Calculated properties

Formula, Space group, Functional, DOS at EF [per eV per atom]
tetragonal CePt3B, "P4mm, no. 99", DFT (r2SCAN), 0.48
tetragonal FeRuRh2Ir4, "P4/mmm, no. 123", DFT (r2SCAN), 0.99
rhombohedral BaAg6In12, "R-3m, no. 166", DFT (r2SCAN), 0.37
CaCuZnSn2, I-4m2, DFT (r2SCAN), 0.20
cubic TiNbCrIr, "F-43m, no. 216", DFT (r2SCAN), 0.27
Mg2InBi, P4/mmm, r2SCAN+rVV10, 0.32
NiPtP, P21/m, DFT (r2SCAN), 0.42
monoclinic Y6BiSe5, "C2/m, no. 12", r2SCAN+rVV10, 0.42
orthorhombic HfZr14Ti, "Amm2, no. 38", DFT (r2SCAN), 1.13
hexagonal La6IrSn2, "P-62m, no. 189", DFT (r2SCAN), 1.03
tetragonal LaAu4Al4, "P42/nmc, no. 137", DFT (r2SCAN), 0.38
monoclinic DyFeGe2, "P21/m, no. 11", DFT (r2SCAN), 0.47
tetragonal Pd3Hg, "I4/mmm, no. 139", DFT (r2SCAN), 0.56
monoclinic SrY5Bi6, "C2/m, no. 12", r2SCAN+rVV10, 0.21
orthorhombic Sc2NiIrIn4, "Amm2, no. 38", DFT (r2SCAN), 0.53
tetragonal Y2AgAu3Ga4, "P-4m2, no. 115", DFT (r2SCAN), 0.43
monoclinic Pd8Al2Sn, "C2/m, no. 12", DFT (r2SCAN), 0.38
orthorhombic MgCo6Ge6, "Immm, no. 71", DFT (r2SCAN), 0.29
rhombohedral CuAu4Zn2Al, "R-3m, no. 166", DFT (r2SCAN), 0.24
Y6MgIn, P4/mmm, DFT (r2SCAN), 0.92
hexagonal Ti2IrPdGa2, "P-6m2, no. 187", DFT (r2SCAN), 0.68
Y5BTe4, I4, r2SCAN+rVV10, 0.40
tetragonal LaRuGa6, "P4/mmm, no. 123", DFT (r2SCAN), 0.41
cubic gadolinium dodecaboride, "Fm-3m, no. 225", DFT (r2SCAN), 0.078
ScPdCu, I4mm, DFT (r2SCAN), 0.59
rhombohedral GdTaC2, "R-3m, no. 166", DFT (r2SCAN), 0.15
monoclinic Pd8ZnSe2, "Cm, no. 8", DFT (r2SCAN), 0.45
monoclinic CdBi2, "C2/m, no. 12", r2SCAN+rVV10, 0.49
orthorhombic V5Rh6Zn, "Immm, no. 71", DFT (r2SCAN), 0.53
cubic ZnCr5Se8, "F-43m, no. 216", DFT (r2SCAN), 0.40
orthorhombic Y2PtIn3, "Pmm2, no. 25", DFT (r2SCAN), 0.50
tetragonal La2Au4InGa3, "P-4m2, no. 115", DFT (r2SCAN), 0.55